Formula & Space group & Method & Remark & Highest Γ-point phonon frequency [cm^-1] \\
\hline
trigonal AlBNP & P3m1, #156 & PET-OMAD-S (machine-learned potential) & without LO-TO splitting & 824 \\